Within DFT (PBEsol), orthorhombic MoRh [Pmma, orthorhombic] is found to have an electronic DOS in a window of about ±0.4 eV centered on the Fermi energy of 0.685 states/eV per atom.